Within r²SCAN, tetragonal YZrN2 (P4/mmm) is found to have an enthalpy of formation of -1.92 eV atom⁻¹.
trigonal Ca3Al4Si6 (P-3m1) was studied in r²SCAN, where its Ca 3d PDOS at E_F (states/eV/Ca atom) equals 0.13, its Al 3p PDOS at E_F (states/eV/Al atom) equals 0.017 and its Si 3p PDOS at E_F (states/eV/Si atom) equals 0.13.
triclinic C13H17NO4 (P-1) was studied in r2SCAN+rVV10, where its enthalpy of formation equals -0.31 eV atom⁻¹.
monoclinic CuRhTe4 (P2/m) was studied in r2SCAN+rVV10, where its reflectance at a wavelength of 450 nm equals 55 %, its reflectance at a wavelength of 550 nm equals 58 %, its reflectance at a wavelength of 633 nm equals 57 % and its reflectance at a wavelength of 650 nm equals 57 %.